Simulation summary

[DFT (r2SCAN)] wz-AlN:Mg,Ti with 8.33% Mg and 8.33% Ti as percentages of all cation sites, 0% biaxially strained (0001) film, disorder represented by a single Al40Mg4Ti4N48 SQS, concerted polarization flip through the flat-layered hexagonal structure (remark: not checked against measurements): switching barrier = 325.7 meV per formula unit, energy of the reversed state relative to the start, with the dopants left in place = 5.8 meV per formula unit, spontaneous polarization (half the charge switched along c) = 128.9 μC/cm²
[DFT-PBEsol] Sr-site-substituted SrTiO3 in the perovskite structure (4 Ba per 8 f.u.), one quasi-random cell, (001) film at +1% biaxial strain, space group Ama2, pseudocubic axes a ≤ b, single domain at 0 K and fixed strain (remark: the same calculation in r2SCAN+rVV10 missed its lab check; for one orientation of the dopants; the cell is polar, so this may be a frozen ferroelectric's response; omits the quantum motion that keeps real SrTiO3 non-polar): permittivity between fields of ±1 MV/cm (normal to the film) = 167, polarization induced by 1 MV/cm (normal to the film) = 14.73 μC/cm², energy density stored at 1 MV/cm (normal to the film) = 5.68 J/cm³
[DFT (r2SCAN)] Al1 Ir1 (Pm-3m), free-standing 1.17 nm diameter [100] nanowire, 24-atom Al12Ir12 repeat unit, axial transport at 300 K (remark: not checked against measurements): ballistic conductance (Fermi level shifted by -0.2 eV) = 12.1 G₀, ballistic conductance (Fermi level shifted by -0.1 eV) = 11.4 G₀, ballistic conductance (Fermi level shifted by +0.1 eV) = 11.9 G₀, ballistic conductance (Fermi level shifted by +0.2 eV) = 12.0 G₀
[DFT-PBEsol] surface V_Zr on ZrSi(111) (CrB prototype, Si/Zr termination), bulk-terminated, minimum-surface-energy termination (remark: the same calculation in r2SCAN missed its lab check on pure metals' adatoms; the path runs obliquely to this direction): migration barrier (along [1-10]) = 2.72 eV, activation energy of diffusion, formation plus migration (along [1-10], stoichiometric crystal at 300 °C) = 3.99 eV, migration barrier (across [1-10]) = 2.72 eV, activation energy of diffusion, formation plus migration (across [1-10], stoichiometric crystal at 300 °C) = 3.99 eV
[DFT-PBEsol] anatase TiO2:Si (1 Si_Ti per 16 f.u.), stress-free P-4m2 crystal, ideal anatase frame, a no longer than b (remark: the same calculation in r2SCAN+rVV10 missed its lab check): soft-mode frequency along a = 240 cm-1, soft-mode frequency along b = 240 cm-1, soft-mode frequency along c = 313 cm-1, soft-mode share of the ionic permittivity along a = 0.33, soft-mode share of the ionic permittivity along b = 0.33, soft-mode share of the ionic permittivity along c = 0.23
[rev-vdW-DF2//r2SCAN+rVV10] bare amorphous InGaZnO4, reaction AlCl3 → AlCl2* + Cl* (dissociative adsorption), 1.16 nm² cell (remark: r2SCAN+rVV10 missed its lab check on barriers; one patch of a glass that a learned potential made): activation barrier (from the adsorbed state) = 0.02 eV, transition-state energy (relative to the separated reactants) = -3.41 eV, reverse barrier = 0.24 eV, overall barrier (largest rise from any state to a later one) = 0.02 eV
[RPBE on r2SCAN geometries] interstitially incorporated Y in amorphous WN, relaxed from the largest voids, site-averaged (remark: not checked against measurements; a learned potential made the glass; the glass settled further at some sites): solution energy (against bulk Y) = -2.27 eV
[binary-encounter-Bethe (BEB) theory on Hartree-Fock orbitals with an ωB97M-V threshold] gaseous ReS, name: rhenium monosulfide (remark: not checked against measurements; Hartree-Fock's electronic state may differ from DFT's; a ground state's spin is unsure): total electron-impact ionization cross section at 70 eV = 9.79 Å², total electron-impact ionization cross section at 100 eV = 9.13 Å², total electron-impact ionization cross section at 200 eV = 6.89 Å², total electron-impact ionization cross section at 500 eV = 3.92 Å², total electron-impact ionization cross section at 1000 eV = 2.35 Å²